Simulation summary

Calculations on SiZr₃O₈ in P4̄m2, #115 with DFT-HSE06 yield a calculated band-gap energy of 3.22 eV.